Simulation summary

(112̄0) PdBaSbO₆ surface (space group P312), 5.3 Å film / PBEsol+DMFT / maximum long-time d-shell magnetic moment in the paramagnetic phase 0.158 Bohr magnetons / maximum instantaneous local moment of a d shell 1.208 Bohr magnetons / effective mass enhancement 1.091
MnCs₃H₅ (space group I4/mcm) / PBEsol+DMFT / maximum long-time d-shell magnetic moment in the paramagnetic phase 4.703 Bohr magnetons / maximum instantaneous local moment of a d shell 4.736 Bohr magnetons
TiErGe, film, in (001) orientation,, about 8 Å thick / PBEsol+DMFT / maximum long-time d-shell magnetic moment in the paramagnetic phase 0.364 Bohr magnetons / maximum instantaneous local moment of a d shell 1.657 Bohr magnetons / effective mass enhancement 1.343
AuPt₉V₂ (space group P4/mmm) / PBEsol+DMFT / maximum long-time d-shell magnetic moment in the paramagnetic phase 0.859 Bohr magnetons / maximum instantaneous local moment of a d shell 2.022 Bohr magnetons
Mn₃Sc₂Ge (space group P6₃/mmc) / PBEsol+DMFT / maximum long-time d-shell magnetic moment in the paramagnetic phase 0.545 Bohr magnetons / maximum instantaneous local moment of a d shell 2.115 Bohr magnetons / effective mass enhancement 1.527
(010) VMoW₂O₈ surface (space group Cmmm), 10.2 Å film / PBEsol+DMFT / maximum long-time d-shell magnetic moment in the paramagnetic phase 2.759 Bohr magnetons / maximum instantaneous local moment of a d shell 2.917 Bohr magnetons
(010) CoAgF₄ surface (space group Cmmm), 7.2 Å film / PBEsol+DMFT (remark: not the ground state) / maximum long-time d-shell magnetic moment in the paramagnetic phase 2.835 Bohr magnetons / maximum instantaneous local moment of a d shell 2.865 Bohr magnetons
BaLaMn2S5 (space group P4/mmm), P substituting for S (site 2 of 2), 1 in 20 / PBEsol+DMFT (remark: not the ground state) / maximum long-time d-shell magnetic moment in the paramagnetic phase 4.091 Bohr magnetons / maximum instantaneous local moment of a d shell 4.185 Bohr magnetons